Simulation summary

Crystal; Symmetry; experiment; Functional; Remark; Result
Y5AuTe4; I4/m; -; r2SCAN+rVV10; -; "r2SCAN BTE mean free path Λ50 at 50% thermal conductivity accumulation at 300 K 27.2 nm; four-phonon scattering rate of heat-carrying phonons normalized to their total rate at 300 K (Boltzmann equation, r2SCAN functional) 10.9 %"
orthorhombic thallium actinium oxide TlAc3O6; No. 36; -; r2SCAN with independent particles and HSE06's gap, where absorption reaches 1 per μm; by direct transitions alone, 0.20 eV above the indirect gap; photon energy at which the absorption coefficient reaches 1 μm⁻¹ 3.13 eV
hexagonal scandium aluminum boride Sc3AlB4; No. 187; -; r2SCAN; -; V/N 12.7 A^3/atom
orthorhombic intermetallic Ho2Ni2Cd3; No. 65; -; r2SCAN; -; V/N 20.1 A^3/atom
AgCd2GaS4; Cm; AgCd2GaS4 (orthorhombic, Pmn21): optical gap = 2.15 eV (300 K); HSE06; -; theoretical band gap 1.29 eV
trigonal barium zirconium telluride BaZr4Te8; No. 164; -; r2SCAN+rVV10; -; formation energy per atom -1.18 eV/atom
PaPb3; Pm-3m; -; OFR2; -; net magnetization 0.00 μ_B/atom
monoclinic silver cadmium indium selenide AgCdInSe3; No. 8; -; HSE06; -; "theoretical direct gap Eg^dir 0.74 eV; theoretical energy gap including spin-orbit interaction 0.70 eV; mass per unit volume 5.54 g/cc; formation energy ΔEcp relative to the most competing phases 14 meV/atom"